Compound & System & Method & Remark & Result \\
\hline
S_O near the amorphous HfO$_{2}$/MoS$_{2}$ monolayer heterointerface & a-HfO$_{2}$ side, 1.2 Å from interface 1, site with 3 Hf nearest neighbors & HSE06+D3(BJ) & one site in one model & net spin magnetic moment in charge state +6 0.00 Bohr magnetons; shortest bond length of the S atom, to O, charge state +6 1.475 Å; net atomic charge on the S atom from IAO population analysis, charge state +6 1.45 e \\
monoclinic (P21/c) ZrO2 with Nd on 6.25% of the cation sites and compensating vacancies on 1.56% of the O sites & clamped to the polar phase's (001) plane at 0% biaxial strain, in its own lowest orientation, one quasi-random Zr30Nd2O63 cell & r2SCAN & not checked against measurements & shortest pseudocubic lattice parameter 5.096 Å; second-longest pseudocubic lattice parameter 5.311 Å; largest of the three pseudocubic cell lengths 5.330 Å \\
amorphous-phase GeSe$_{2}$ & reaction Se-Se + H2 → Se-H + H-Se of one molecule with one Se-Se bond, at one 2.41 Å bond picked for a low transition state, with the attacked Se bonded to 1 Ge and 1 Se, and the leaving Se to 1 Se and 1 Ge at an angle of 96° to the bond & PBE0-D3(BJ) on r2SCAN+rVV10 geometries & not checked against measurements; a learned potential made the glass & initial-state energy (molecule next to the bond) referenced to the free gas and the bare glass 0.07 eV \\
CH$_{3}$CCHCCH* → CH$_{3}$CCHC* + CH* on Al-terminated Ni$_{2}$Al$_{3}$(10$\bar{1}$1) & - & r2SCAN+rVV10//rev-vdW-DF2 & not checked against measurements & Δ$_{r}$E for separately adsorbed species -1.19 eV \\